Al4Sb3As (#215), tungsten in an interstitial position (W_{i}), alloy with ordered site occupancies / r2SCAN+rVV10 / Q_Bader(W), q = +2: -0.04 e / Q_Bader(W), q = +1: -0.35 e / Q_Bader(W), q = 0: -0.67 e